DFT results

- hexagonal ε-niobium nitride, at 3 GPa: SCAN electronic density of states near the Fermi level (within about 0.2 eV) 0.519 states/eV per atom
- Se7O6F30 (space group R-3, rhombohedral): HSE06 theoretical energy gap 3.98 eV
- MnFeGe (space group Pmmn, orthorhombic), at 4 GPa: HSE06 theoretical energy gap 0.00 eV
- In3GaP4 (space group R-3m, rhombohedral), at 1.5 GPa: HSE06 (remark: doubtful) electronic density of states near the Fermi level (within about 0.2 eV) 0.359 states/eV per atom
- MnFe3PtNi (space group Pmm2, orthorhombic), at 7.5 GPa: r²SCAN net magnetic moment μ 2.24 μB/atom
- BaInGaO4 (space group Imma, orthorhombic): GW (G0W0@HSE06) theoretical direct gap Eg,dir 3.680 eV
- HfTa2S2Se4 (space group P3m1, trigonal), +4.5% biaxial strain in the (0001) plane, other dimensions held: LDA electronic density of states near the Fermi level (within about 0.2 eV) 0.746 states/eV per atom
- TaNbW2Se6Te2 (space group P3m1): r2SCAN+rVV10 electronic density of states near the Fermi level (within about 0.4 eV) 0.500 states/eV per atom
- Sr2Zn2SiGe (space group P-6m2, hexagonal): PET-OMat-S (machine-learned potential) cell volume per atom 24.7 Å3/atom
- NiCu (space group Pm-3m, cubic), on the lattice of IrCu: revTPSS net magnetic moment μ 0.12 μB/atom
- Au6PbBi (space group Pmm2, orthorhombic): r²SCAN (remark: without LO-TO splitting) highest optical phonon frequency at Γ 134 cm-1
- ScNiC2 (space group Amm2, orthorhombic): WC (remark: doubtful: it includes the strain energy of another functional's geometry) heat of formation -0.38 eV/atom
- CuTi2Sb3 (space group P-4m2, tetragonal), +1.8% shear strain between [100] and [001]: r²SCAN electronic density of states near the Fermi level (within about 0.2 eV) 0.696 states/eV per atom, strain energy Es 0.883 meV atom⁻¹, τ_shear 0.798 GPa
- La4Zn2In (space group R-3m, rhombohedral): PBEsol electronic density of states near the Fermi level (within about 0.2 eV) 1.057 states/eV per atom, Hill shear modulus 7.12 GPa, modulus of elasticity (Hill average) 20.20 GPa, elastic constant C11 54.12 GPa, elastic constant C12 51.19 GPa, elastic constant C13 17.28 GPa
- MnPd8 (space group I4/mmm, tetragonal), -1.5% biaxial strain in the (110) plane: HSE06 electronic density of states near the Fermi level (within about 0.2 eV) 0.432 states/eV per atom, spin polarization around the Fermi energy -59.32 %, highest spin magnetic moment among all atomic sites 4.417 μ_B, strain energy Es 4.405 meV atom⁻¹, average in-plane stress (tensile positive) -3.244 GPa
- HfCuZn (space group P-62m): SevenNet-0 (machine-learned potential) (remark: without LO-TO splitting) highest optical phonon frequency at Γ 198 cm-1